Simulation summary

HSE06 on r²SCAN geometries predicts that an O atom (bonded to 1 Ga and 3 Zn; 3.03 Å from the defect) at interstitial H (charge -1; as a hydroxyl; nearest metals Ga at 2.5 Å, Zn at 2.6 Å, Zn at 2.7 Å, Ga at 2.7 Å and Ga at 3.6 Å) in amorphous Ga-Zn-O with Ga:Zn = 1:1 (remark: such values missed their lab check; a learned potential made the glass; metals trap two of the electrons; includes a lasting rearrangement of the glass) has a ¹⁷O quadrupole coupling C_Q (eQV_zz/h) of 2.54 MHz.